Simulation summary

Calculations on SnW in P6/mmm with N12-SX yield a calculated bandgap of 0.00 eV.